Computed values

Compound  Symmetry  Case  Functional  Remark  WF [eV]
AlPt₂Y(11-20) surface  No. 166  8.7 Å film  HSEsol  -  4.34
AlRhRuSi(110) surface  No. 216  10.4 Å film  DFT (PBEsol)  -  4.97
FeCo2Pt5Ni2  P4/mmm  (110) surface, 7.6 Å film  hybrid DFT (HSE06)  doubtful: the cells may be in different spin or electronic states, so their differences needn't come from the stated change  4.79
MoTa(100) surface  No. 129  6.4 Å film  hybrid DFT (HSE06)  -  3.86
Zn₅Co₂La  -  slab cut parallel to the (010) plane, about 7 Å thick (on the ordered crystal's own axes)  WC  -  3.35
SnNb₂(001) surface  No. 139  13.6 Å film  DFT (r2SCAN)  -  3.60
NiPt₄Fe₄(110) surface  No. 139  11.4 Å film  DFT (r2SCAN)  -  4.88
CrW₄V₅(110) surface  No. 123  8.5 Å film  DFT (PBEsol)  -  4.87
HfWS4  P21  (001) surface, 11.7 Å film  WC  -  4.72
Ti₂Hf₂N₃(001) surface  No. 12  5.1 Å film  DFT (r2SCAN)  -  3.59
MgZrRh  P4/nmm  (100) surface, 13.0 Å film  HSE12s  -  3.87
Zn₂Ir₃Fe(010) surface  No. 65  12.7 Å film  DFT (PBEsol)  -  5.17
Al₃CrLa₃Ge₂(10-10) surface  No. 189  18.6 Å film  DFT (PBEsol)  -  2.81
SnCu₂MgSe₄(010) surface  No. 31  14.0 Å film  DFT (r2SCAN)  -  5.17
Sn₄Co(010) surface  No. 68  5.7 Å film  DFT (PBEsol)  -  4.15
RuMo₂Ti₂(110) surface  No. 139  4.4 Å film  rMS-RPBEl  -  4.25
Sn₂V₄Nb₃(11-20) surface  No. 164  4.5 Å film  DFT (PBEsol)  -  4.23
LaAs₂(010) surface  No. 14  3.4 Å film  DFT (PBEsol)  -  3.50
CuAgLaGe₂(100) surface  No. 119  6.4 Å film  r2SCAN+D3(BJ)-ATM+SOC  -  3.93
Ga₅PtSc₃(10-10) surface  No. 189  11.4 Å film  DFT (r2SCAN)  -  3.80
Zr₂HfCN₂(110) surface  No. 139  6.9 Å film  DFT (PBEsol)  -  2.71
HfTa4Si3  I4/mcm  (101) surface, 11.3 Å film  WC  -  3.87
SrBaSi(110) surface  No. 216  13.6 Å film  DFT (PBEsol)  doubtful  2.64
Heusler AlPd₂Sc(110) surface  No. 225  11.1 Å film  r2SCAN+SOC  -  3.95